First-principles data

When the (111) surface of tetragonal Pt₂CuAl (P4/mmm) is calculated with r2SCAN meta-GGA (remark: on (111), C next to Pt, O to Al, Cu and Pt), the r²SCAN co-adsorption energy of adjacent CO₂ fragments is -0.32 eV.
When V_O in orthorhombic Ac₂TiO₅ (Pna2₁) is calculated with r2SCAN, against HSE06's band edges, the O vacancy donor level below the CBM is 0.87 eV, the acceptor level above the VBM is 5.00 eV and the min(ET − EV, EC − ET) for the deepest defect level is 0.88 eV.